Formula & Case & Theory & Remark & Short lattice constant of the pseudocubic cell [angstrom] & Second-longest pseudocubic lattice parameter [angstrom] & Pseudocubic long-axis length [angstrom] \\
\hline
(In, Ta) co-doped monoclinic Hf$_{0.5}$Zr$_{0.5}$O$_2$ (P21/c) with 3.12% In and 3.12% Ta on the cation sites & relaxed lattice parameters and positions (zero stress), one Hf$_{15}$Zr$_{15}$InTaO$_{64}$ SQS, no configurational averaging & DFT (LDA) & not checked against measurements & 5.064 & 5.158 & 5.226 \\
tetragonal (P42/nmc) Hf$_{0.5}$Zr$_{0.5}$O$_2$:Mg with Mg at a cation-site fraction of 6.25% and compensating V_O at an O-site fraction of 3.12% & epitaxially strained to the (111) plane of the polar phase at +2% biaxial strain, in its own lowest-energy orientation, single Hf$_{15}$Zr$_{15}$Mg$_2$O$_{62}$ SQS & DFT (LDA) & not checked against measurements; the tetragonal cell is distorted, and is tetragonal only on average & 5.047 & 5.053 & 5.127 \\
tetragonal (P42/nmc) ZrO$_2$:Be with Be at a cation-site fraction of 3.12% and compensating V_O at an O-site fraction of 1.56% & epitaxially strained to the (111) plane of the polar phase at 0% biaxial strain, in its own lowest-energy orientation, single Zr$_{31}$BeO$_{63}$ SQS & DFT (PBEsol) & not checked against measurements & 5.063 & 5.075 & 5.174 \\
monoclinic P21/c ZrO$_2$ with 12.5% cation-site Cr doping and 3.12% of O sites vacant for charge compensation & relaxed lattice parameters and positions (zero stress), one Zr$_{28}$Cr$_4$O$_{62}$ SQS, no configurational averaging & r²SCAN+rVV10 & not checked against measurements & 5.079 & 5.207 & 5.228 \\
vanadium and nitrogen co-doped monoclinic ZrO$_2$ (P21/c) with cation-site and anion-site dopant fractions of 12.5% and 6.25% respectively & relaxed lattice parameters and positions (zero stress), one Zr$_{28}$V$_4$O$_{60}$N$_4$ SQS, no configurational averaging & DFT (PBEsol) & not checked against measurements & 5.105 & 5.150 & 5.332 \\
Pbcn-phase HfO$_2$ with Sc and Nb substituting 6.25% and 6.25% of the cations, respectively & relaxed lattice parameters and positions (zero stress), one Hf$_{28}$Sc$_2$Nb$_2$O$_{64}$ SQS, no configurational averaging & DFT (LDA) & not checked against measurements & 4.866 & 5.138 & 5.642 \\
monoclinic P21/c HfO$_2$ with 12.5% cation-site Nd doping and 3.12% of O sites vacant for charge compensation & relaxed lattice parameters and positions (zero stress), one Hf$_{28}$Nd$_4$O$_{62}$ SQS, no configurational averaging & DFT (r2SCAN) & not checked against measurements & 5.182 & 5.229 & 5.342 \\
monoclinic P21/c Hf$_{0.5}$Zr$_{0.5}$O$_2$ with 6.25% cation-site Gd doping and 1.56% of O sites vacant for charge compensation & relaxed lattice parameters and positions (zero stress), one Hf$_{15}$Zr$_{15}$Gd$_2$O$_{63}$ SQS, no configurational averaging & DFT (r2SCAN) & not checked against measurements & 5.173 & 5.213 & 5.344 \\
monoclinic P21/c HfO$_2$ with 6.25% cation-site Gd doping and 1.56% of O sites vacant for charge compensation & epitaxially strained to the (111) plane of the polar phase at +3% biaxial strain, in its own lowest-energy orientation, single Hf$_{30}$Gd$_2$O$_{63}$ SQS & r²SCAN+rVV10 & not checked against measurements & 4.996 & 5.154 & 5.329 \\
polar orthorhombic (Pca21) HfO$_2$ with Si on 6.25% of the cation sites & epitaxially strained to the (111) plane of the polar phase at +2% biaxial strain, in its own lowest-energy orientation, single Hf$_{30}$Si$_2$O$_{64}$ SQS & DFT (LDA) & not checked against measurements; the best-oriented polar phase is strongly distorted & 4.979 & 4.987 & 5.256 \\
scandium and fluorine co-doped monoclinic ZrO$_2$ (P21/c) with cation-site and anion-site dopant fractions of 6.25% and 3.12% respectively & relaxed lattice parameters and positions (zero stress), one Zr$_{30}$Sc$_2$O$_{62}$F$_2$ SQS, no configurational averaging & r²SCAN+rVV10 & not checked against measurements & 5.136 & 5.216 & 5.303 \\
t-Hf$_{0.5}$Zr$_{0.5}$O$_2$ (space group P42/nmc) with uncompensated vacancies on 1.56% of the O sublattice & epitaxially strained to the (111) plane of the polar phase at -2% biaxial strain, in its own lowest-energy orientation, single Hf$_{16}$Zr$_{16}$O$_{63}$ SQS & DFT (PBEsol) & not checked against measurements; the tetragonal cell is distorted, and is tetragonal only on average & 5.109 & 5.111 & 5.254 \\
tetragonal (P42/nmc) ZrO$_2$:Y with Y at a cation-site fraction of 6.25% and compensating V_O at an O-site fraction of 1.56% & epitaxially strained to the (001) plane of the polar phase at 0% biaxial strain, in its own lowest-energy orientation, single Zr$_{30}$Y$_2$O$_{63}$ SQS & DFT (r2SCAN) & not checked against measurements & 5.088 & 5.107 & 5.296 \\
tetragonal (P42/nmc) Hf$_{0.5}$Zr$_{0.5}$O$_2$:Gd with Gd at a cation-site fraction of 6.25% and compensating V_O at an O-site fraction of 1.56% & epitaxially strained to the (001) plane of the polar phase at 0% biaxial strain, in its own lowest-energy orientation, single Hf$_{15}$Zr$_{15}$Gd$_2$O$_{63}$ SQS & r²SCAN+rVV10 & not checked against measurements & 5.058 & 5.098 & 5.269 \\
(La, Nb) co-doped monoclinic HfO$_2$ (P21/c) with 6.25% La and 6.25% Nb on the cation sites & relaxed lattice parameters and positions (zero stress), one Hf$_{28}$La$_2$Nb$_2$O$_{64}$ SQS, no configurational averaging & DFT (PBEsol) & not checked against measurements & 5.131 & 5.207 & 5.298 \\
tetragonal (P42/nmc) Hf0.5Zr0.5O2 with Ba on 3.12% of the cation sites and compensating vacancies on 1.56% of the O sites & clamped to the polar phase's (001) plane at -1% biaxial strain, in its own lowest orientation, one quasi-random Zr16Hf15BaO63 cell & DFT (PBEsol) & not checked against measurements; the tetragonal cell is distorted, and is tetragonal only on average & 4.987 & 5.142 & 5.210 \\
tetragonal (P42/nmc) ZrO$_2$:Ca with Ca at a cation-site fraction of 3.12% and compensating V_O at an O-site fraction of 1.56% & relaxed lattice parameters and positions (zero stress), one Zr$_{31}$CaO$_{63}$ SQS, no configurational averaging & r²SCAN+rVV10 & not checked against measurements & 5.091 & 5.091 & 5.190 \\
tetragonal (P42/nmc) Hf0.5Zr0.5O2 with Al on 6.25% of the cation sites and compensating vacancies on 1.56% of the O sites & clamped to the polar phase's (111) plane at +3% biaxial strain, in its own lowest orientation, one quasi-random Hf15Zr15Al2O63 cell & DFT (LDA) & not checked against measurements; the tetragonal cell is distorted, and is tetragonal only on average & 5.047 & 5.054 & 5.167 \\
monoclinic (P21/c) Hf0.5Zr0.5O2 with Sc on 3.12% of the cation sites and Ta on 3.12% of the cation sites & stress-free, one quasi-random Hf15Zr15ScTaO64 cell & DFT (r2SCAN) & not checked against measurements & 5.127 & 5.196 & 5.306 \\
antipolar orthorhombic (Pbca) Hf0.5Zr0.5O2 with Al on 6.25% of the cation sites, Ga on 6.25% of the cation sites and compensating vacancies on 3.12% of the O sites & stress-free, one quasi-random Hf14Zr14Al2Ga2O62 cell & DFT (LDA) & not checked against measurements & 4.968 & 4.995 & 5.125 \\
Si:Hf$_{0.5}$Zr$_{0.5}$O$_2$ in the antipolar Pbca phase, 6.25 cation% Si & epitaxially strained to the (001) plane of the polar phase at -2% biaxial strain, in its own lowest-energy orientation, single Hf$_{15}$Zr$_{15}$Si$_2$O$_{64}$ SQS & r²SCAN+rVV10 & not checked against measurements & 4.922 & 5.095 & 5.188 \\
tetragonal (P42/nmc) Hf0.5Zr0.5O2 with Sr on 3.12% of the cation sites and compensating vacancies on 1.56% of the O sites & clamped to the polar phase's (111) plane at -2% biaxial strain, in its own lowest orientation, one quasi-random Zr16Hf15SrO63 cell & DFT (r2SCAN) & not checked against measurements; the tetragonal cell is distorted, and is tetragonal only on average & 5.106 & 5.116 & 5.156 \\
non-polar Pbcn phase of HfO$_2$ with 3.12% of the cations replaced by Be and 1.56% of the O sites vacant for charge compensation & relaxed lattice parameters and positions (zero stress), one Hf$_{31}$BeO$_{63}$ SQS, no configurational averaging & r²SCAN+rVV10 & not checked against measurements & 4.913 & 5.195 & 5.694 \\
monoclinic P21/c ZrO$_2$ with 3.12% cation-site Ba doping and 1.56% of O sites vacant for charge compensation & epitaxially strained to the (001) plane of the polar phase at 0% biaxial strain, in its own lowest-energy orientation, single Zr$_{31}$BaO$_{63}$ SQS & r²SCAN+rVV10 & not checked against measurements & 5.062 & 5.284 & 5.291 \\
o-HfO$_2$ (Pbcn) & at the equilibrium lattice parameters & r²SCAN+rVV10 & - & 4.901 & 5.204 & 5.713 \\
monoclinic P21/c HfO$_2$ with 6.25% cation-site In doping and 1.56% of O sites vacant for charge compensation & epitaxially strained to the (111) plane of the polar phase at -2% biaxial strain, in its own lowest-energy orientation, single Hf$_{30}$In$_2$O$_{63}$ SQS & DFT (LDA) & not checked against measurements; the monoclinic phase is strongly distorted & 4.987 & 5.102 & 5.286 \\
monoclinic P21/c Hf$_{0.5}$Zr$_{0.5}$O$_2$ with 6.25% cation-site Cd doping and 3.12% of O sites vacant for charge compensation & relaxed lattice parameters and positions (zero stress), one Hf$_{15}$Zr$_{15}$Cd$_2$O$_{62}$ SQS, no configurational averaging & DFT (PBEsol) & not checked against measurements & 5.124 & 5.201 & 5.301 \\
Ti-substituted HfO$_2$ with the tetragonal P42/nmc structure and an Ti cation fraction of 12.5% & epitaxially strained to the (001) plane of the polar phase at 0% biaxial strain, in its own lowest-energy orientation, single Hf$_{28}$Ti$_4$O$_{64}$ SQS & r²SCAN+rVV10 & not checked against measurements; the tetragonal cell is distorted, and is tetragonal only on average & 4.978 & 5.056 & 5.212 \\
ZrO$_2$ in the tetragonal P42/nmc structure with La replacing 3.12% of the cations and F replacing 1.56% of the anions & relaxed lattice parameters and positions (zero stress), one Zr$_{31}$LaO$_{63}$F SQS, no configurational averaging & hybrid DFT (HSE06) & not checked against measurements & 5.097 & 5.099 & 5.226 \\
(Ca, Ta) co-doped monoclinic ZrO$_2$ (P21/c) with 3.12% Ca and 6.25% Ta on the cation sites & relaxed lattice parameters and positions (zero stress), one Zr$_{29}$Ta$_2$CaO$_{64}$ SQS, no configurational averaging & hybrid DFT (HSE06) & not checked against measurements & 5.147 & 5.195 & 5.321 \\
monoclinic P21/c ZrO$_2$ with 12.5% cation-site Yb doping and 3.12% of O sites vacant for charge compensation & relaxed lattice parameters and positions (zero stress), one Zr$_{28}$Yb$_4$O$_{62}$ SQS, no configurational averaging & r²SCAN+rVV10 & not checked against measurements & 5.169 & 5.244 & 5.301 \\
tetragonal (P42/nmc) HfO$_2$:Sr with Sr at a cation-site fraction of 6.25% and compensating V_O at an O-site fraction of 3.12% & epitaxially strained to the (111) plane of the polar phase at -2% biaxial strain, in its own lowest-energy orientation, single Hf$_{30}$Sr$_2$O$_{62}$ SQS & DFT (r2SCAN) & not checked against measurements; the tetragonal cell is distorted, and is tetragonal only on average & 5.094 & 5.100 & 5.183 \\